intermetallic Mg4IrPtAl2 (#187), (11-20) face, 8.6 Å thin film / r2SCAN meta-GGA / density of states within about 0.2 eV of the Fermi level: 0.543 states/eV per atom
intermetallic Ti3Rh (#63), (0 0 1) face, 4.4 Å thin film / vdW-DF3-opt1 / density of states within about 0.2 eV of the Fermi level: 1.569 states/eV per atom
Au5Ag4 (I4/mmm), (100) surface, 17.3 Å film / HSE06 hybrid DFT (remark: doubtful) / density of states within about 0.2 eV of the Fermi level: 0.290 states/eV per atom
ScZr4Co5 (P4/mmm), (101) surface, 9.2 Å film / r2SCAN meta-GGA / density of states within about 0.2 eV of the Fermi level: 0.501 states/eV per atom / spin polarisation near the Fermi level: 43.92 % / largest spin moment on one atom: 1.561 μB